First-principles data

With GGA-PBEsol, we obtain for O incorporated on the C sublattice (next to 2 Nb and 4 Ta) in ordered Ta₀.₅Nb₀.₅C [Pmm2, #25] (1 in 16) a DOS near EF (about ±0.4 eV) of 0.696 states/eV per atom.